Crystal	Space group	System	Theory	Remark	Result
La₆IrO₁₂	R3̄	uniaxial ε_[0001] = +2.4%, ε⊥ = 0	HSE06	-	lowest zone-center optical phonon frequency (negative if imaginary) 80.55 cm⁻¹
PtAg₃	Pm3̄m	at 2 GPa	PBEsol	-	atomic volume 16 Å^3/atom
Ti2AuNi3Al2	P-4m2	-	HSE06	-	electronic density of states near the Fermi level (within about 0.2 eV) 0.592 states/eV per atom
ordered HfS₀.₅SeTe₀.₅	P3m1	-	r²SCAN+rVV10	doubtful: it includes the strain energy of another functional's geometry	E_form -1.5 eV atom⁻¹